DFT results

formula  space group  case  functional  remark  result
intermetallic NbMnCoGa(110) surface  F-43m, cubic  8.3 Å thin film  DFT-LDA  -  work function 4.52 eV
calcium lanthanum cobalt arsenide (CaLaCo4As4)  P4/mmm, tetragonal  (101)-oriented surface, 14.8 Å thin film  r2SCAN meta-GGA  doubtful: the cells may be in different spin or electronic states, so their differences needn't come from the stated change  net magnetic moment 0.30 μB/atom
intermetallic WCr  Pm-3m, cubic  -  mBEEF  -  density of states within about 0.4 eV of the Fermi level 0.474 states/eV per atom
Hf3TiNi4Ga2Bi2  C2, monoclinic  -  SevenNet-l3i5 (machine-learned potential)  -  shear modulus (Hill average) 32.67 GPa; Young's modulus (Hill average) 89.98 GPa; highest zone-centre vibration of the computed cell 240.6 cm⁻¹; energy of mixing from Hf2Ni2GaBi and Ti2Ni2GaBi in the I-42d structure 8.613 meV/atom; Poisson's ratio (Hill average) 0.377; longitudinal speed of sound in a polycrystal 4.027 km/s
calcium palladium platinum germanide (CaPdPtGe2)  I-4m2, tetragonal  point defect Ni_Pd, site fraction 1/5  r2SCAN+rVV10  -  density of states within about 0.4 eV of the Fermi level 0.482 states/eV per atom
zirconium palladium germanide (Zr2PdGe2)  P4/mbm, tetragonal  -  r2SCAN meta-GGA  -  density of states within about 0.4 eV of the Fermi level 0.430 states/eV per atom
Y2Pt4NiGa3  C222  Cd substituting for Ga (8-fold site), 1 in 9  TASK  -  density of states within about 0.4 eV of the Fermi level 0.454 states/eV per atom
Zr2TaC2N  P3m1, trigonal  point defect B_C (next to 3 Ta and 3 Zr), site fraction 1/8  SCAN+rVV10  -  density of states within about 0.4 eV of the Fermi level 0.246 states/eV per atom
intermetallic FeCo2Al8(001) surface  Immm, orthorhombic  15.9 Å thin film  DFT-LDA  not the ground state  density of states within about 0.2 eV of the Fermi level 0.389 states/eV per atom; spin polarisation near the Fermi level 0.62 %; largest spin moment on one atom 0.351 μB
iron platinum boride (Fe2PtB2)  P4/mbm, tetragonal  -  SevenNet-l3i5 (machine-learned potential)  -  bulk modulus 281 GPa
Ga2BAs3(100) surface  I-4m2, tetragonal  9.4 Å thin film  DFT-LDA  doubtful  work function 4.84 eV
intermetallic TaWCr2  Fm-3m, cubic  -  r2SCAN meta-GGA  -  density of states within about 0.2 eV of the Fermi level 0.570 states/eV per atom; mean Fermi velocity 5.272 10⁵ m/s
Ga6AsSb5  R3, rhombohedral  -  GGA-PBEsol  -  calculated gap between filled and empty levels 0.000 eV
intermetallic V2Al3  -  (100)-oriented slab, t_film ≈ 9 Å, surface ∥ parent {310}_cubic, outermost Al → Ga  PBEsol+DMFT  -  calculated band gap 0.00 eV
Ti5NbC3N3  P3m1, trigonal  point defect F_N (site 3 of 3), site fraction 1/12  HSE06 hybrid DFT  -  density of states within about 0.4 eV of the Fermi level 0.265 states/eV per atom
zirconium titanium nitride (Zr3TiN4)  I4/mmm, tetragonal  (100)-oriented surface, 11.2 Å thin film  r2SCAN meta-GGA  -  mean distance to the nearest neighbour 2.198 Å; distance between the film's outermost nuclei 9.149 Å; shortest distance between two atoms 2.098 Å
rubidium lithium rhodium hydride (Rb2LiRhH6)  P-3m1, trigonal  (11-20)-oriented surface, 11.8 Å thin film  HISS  -  electron affinity 1.43 eV
Sc6Te5  C2/m  -  HSE06 hybrid DFT  -  formation energy -1.06 eV/atom
niobium tungsten sulfide (NbW3S8)  Pm, monoclinic  -  HSE06+D3(BJ)  doubtful: it includes the strain energy of another functional's geometry  formation energy -1.06 eV/atom
intermetallic Ta2NbAl2  -  (100)-oriented slab, ≈14-Å-thick layer with the outermost Al substituted by Ga, indices in the ordered crystal's lattice basis  GGA-PBEsol  -  work function 4.46 eV
intermetallic Ti3Ga(100) surface  Pmmn, orthorhombic  9.2 Å thin film  GGA-PBEsol  -  surface energy 2.06 J/m2
HfTiO4  Pnc2  neutral Ti interstitial, 24-atom cell  GGA-PBEsol  doubtful  net spin moment of the cell 0.409 μB; largest spin moment on one atom 0.203 μB
B20 PdAl(110) surface  -  13.7 Å thin film  r2SCAN meta-GGA  -  density of states within about 0.2 eV of the Fermi level 0.346 states/eV per atom
KInSbH(11-20) surface  R3m, rhombohedral  13.6 Å thin film  HISS  doubtful: it includes the strain energy of another functional's geometry  surface energy 0.42 J/m2
intermetallic HfMoFe4  F-43m, cubic  point defect Sc_Hf, site fraction 1/4  TM  -  density of states within about 0.4 eV of the Fermi level 1.245 states/eV per atom; spin polarisation near the Fermi level 13.06 %; largest spin moment on one atom 1.939 μB
Cu2CdGeS3Se(010) surface  Cm, monoclinic  3.9 Å thin film  HSE03  doubtful: it includes the strain energy of another functional's geometry  surface energy 0.43 J/m2
intermetallic TiZnGa  P-6m2, hexagonal  -  rev-vdW-DF2  -  density of states within about 0.2 eV of the Fermi level 0.432 states/eV per atom; mean Fermi velocity 3.438 10⁵ m/s
Pb7SnSe3Te5  P1, triclinic  -  GGA-PBEsol  -  calculated gap between filled and empty levels 0.098 eV
intermetallic La3ZnIn2(110) surface  P4/mmm, tetragonal  10.6 Å thin film  HSE06 hybrid DFT  doubtful: it includes the strain energy of another functional's geometry  surface energy 0.82 J/m2
MgZn2HgSeTe3  Pm, monoclinic  -  GGA-PBEsol  -  mean distance from Zn to its 4 nearest neighbours 2.612 Å; mean distance from Hg to its 4 nearest neighbours 2.773 Å
ZnHfN2  I-42d  (110) surface, 9.9 Å film  r2SCAN meta-GGA  -  electron affinity 2.47 eV
V2Se3  C2/m  -  r2SCAN+D3(BJ)  -  volume 19.4 Å³/atom